Simulation summary

With transition-state theory on rev-vdW-DF2//r2SCAN+rVV10 (no better than guessing on published processes), we obtain for the initial uptake of (1,3-cyclohexadiene)(p-cymene)ruthenium after the inhibitor aniline (100 Pa; a full layer wherever it stays) on bare Ru(0001) versus methylated amorphous SiO2 (a model of SiOCH), with 2.8 Si-CH3 and 1.4 OH per nm² (precursor at 10 Pa) (remark: this method missed its lab check on sticking probabilities; first steps on ideal surfaces, not a film's selectivity; one patch of a glass that a learned potential made; the limits are for a further step that takes 1 s or no time; the slab may have a lower form; this approach missed its lab check on selectivity; uptake on Ru(0001) may be too high; uptake on SiOCH is rough) a lower limit of the common logarithm of the Ru(0001)-to-SiOCH uptake-rate ratio at 150 °C of 5.9, a lower limit of the common logarithm of the Ru(0001)-to-SiOCH uptake-rate ratio at 250 °C of 4.9, a lower limit of the common logarithm of the Ru(0001)-to-SiOCH uptake-rate ratio at 350 °C of 4.2, an upper limit of the common logarithm of the uptake rate on Ru(0001) divided by that on SiOCH, 150 °C of 12.2, an upper limit of the common logarithm of the uptake rate on Ru(0001) divided by that on SiOCH, 250 °C of 12.5 and an upper limit of the common logarithm of the uptake rate on Ru(0001) divided by that on SiOCH, 350 °C of 12.7.